Calculated properties

the gas-phase ion-pair formation e⁻ + HfCl2(NMe2) → HfCl(NMe2)⁺ + Cl⁻ + e⁻ was studied in PBE0-D3(BJ)//ωB97X-D3(BJ) (remark: not checked against measurements), where its Eth (thermochemical, 0 K) equals 8.18 eV. Within ωB97M-V//ωB97X-D3(BJ), the gas-phase dissociative electron attachment e⁻ + GeMe3(NH2) → GeMe2(NH2)⁻ + CH3 (remark: not checked against measurements) is found to have an Eth (thermochemical, 0 K) of 2.09 eV. the process TiF(OH)₃(g) + e⁻ → Ti(OH)₃(g) + F⁺(g) + 2e⁻ was studied in CCSD(T)//ωB97X-D3(BJ) (remark: not checked against measurements), where its Eth (thermochemical, 0 K) equals 23.17 eV. Within PBE0-D3(BJ)//ωB97X-D3(BJ), the gas-phase dissociative electron attachment e⁻ + InH(NMe2) → In(NMe2)⁻ + H (remark: not checked against measurements) is found to have an Eth (thermochemical, 0 K) of 0.82 eV. the gas-phase dissociative electron attachment e⁻ + Al(OEt)3 → Al(OEt)2 + OEt⁻ was studied in ωB97M-V//ωB97X-D3(BJ) (remark: not checked against measurements), where its Eth (thermochemical, 0 K) equals 3.39 eV. the gas-phase dissociative ionization e⁻ + MoCpCl(CO)3 → MoCp(CO)3 + Cl⁺ + 2 e⁻ was studied in r2SCAN-D4//ωB97X-D3(BJ) (remark: not checked against measurements), where its Eth (thermochemical, 0 K) equals 16.12 eV. the gas-phase dissociative electron attachment e⁻ + WO2 → WO + O⁻ was studied in ωB97M-V//ωB97X-D3(BJ) (remark: not checked against measurements; spin-contaminated; a ground state's spin is unsure), where its Eth (thermochemical, 0 K) equals 5.09 eV. the gas-phase electron-impact dissociative ionization e + SiHClBr → SiHCl⁺ + Br + 2e was studied in r2SCAN-D4//ωB97X-D3(BJ) (remark: not checked against measurements), where its Eth (thermochemical, 0 K) equals 11.91 eV. the formation of the BCl₂⁺/GeH₃⁻ ion pair in electron collisions with free B(GeH₃)Cl₂ molecules was studied in B2GP-PLYP-D3(BJ)//ωB97X-D3(BJ) (remark: not checked against measurements), where its Eth (thermochemical, 0 K) equals 9.24 eV. Within ωB97M-V//ωB97X-D3(BJ), the gas-phase dissociative electron attachment e⁻ + COBr2 → CBr2 + O⁻ (remark: not checked against measurements) is found to have an Eth (thermochemical, 0 K) of 5.84 eV. Within r2SCAN-D4//ωB97X-D3(BJ), the gas-phase dissociative ionization e⁻ + Ba(OH) → Ba + OH⁺ + 2 e⁻ (remark: not checked against measurements) is found to have an Eth (thermochemical, 0 K) of 17.79 eV. Within CCSD(T)//ωB97X-D3(BJ), the gas-phase dissociative ionization e⁻ + ICl2 → ICl⁺ + Cl + 2 e⁻ (remark: not checked against measurements) is found to have an Eth (thermochemical, 0 K) of 10.75 eV. Within B2GP-PLYP-D3(BJ)//ωB97X-D3(BJ), the gas-phase dissociative electron attachment e⁻ + GaHMeCl → GaHMe + Cl⁻ (remark: not checked against measurements) is found to have an Eth (thermochemical, 0 K) of 1.12 eV. the gas-phase ion-pair formation e⁻ + Bi(OH)3 → Bi(OH)2⁺ + OH⁻ + e⁻ was studied in ωB97M-V//ωB97X-D3(BJ) (remark: not checked against measurements), where its Eth (thermochemical, 0 K) equals 9.18 eV. the gas-phase dissociative ionization e⁻ + Hmmp → mmp⁺ (rearranged) + H + 2 e⁻ (parent molecule: 1-methoxy-2-methyl-2-propanol, mmp: 1-methoxy-2-methyl-2-propoxyl radical) was studied in B2GP-PLYP-D3(BJ)//ωB97X-D3(BJ) (remark: this method's mean absolute error is over its lab check's limit), where its Eth (thermochemical, 0 K) equals 9.90 eV. Within ωB97M-V//ωB97X-D3(BJ), the gas-phase dissociative electron attachment e⁻ + NEtMe2 → CH3N(CH2)CH2CH3 + H⁻ (parent molecule: ethyldimethylamine) (remark: not checked against measurements) is found to have an Eth (thermochemical, 0 K) of 3.11 eV.